{"compound": "cubic SnNb3", "system": "Si-on-Sn substitution (Si(Sn)), 1 of 8 replaced", "method": "r2SCAN meta-GGA", "substitution energy [eV]": -0.75}